First-principles data

## gas-phase reaction e + C2H3F → CH2⁺ + CHF + 2e, parent molecule: fluoroethylene
r²SCAN-D4//ωB97X-D3(BJ) results
minimum energy thermochemically required for the reaction at 0 K: 17.37 eV

## gas-phase dissociative ionization e⁻ + SiH3(Me-amd) → SiH3 + Me-amd⁺ (rearranged) + 2 e⁻, Me-amd: N,N'-dimethylacetamidinato
ωB97M-V//ωB97X-D3(BJ) results
remark: not checked against measurements
minimum energy thermochemically required for the reaction at 0 K: 12.13 eV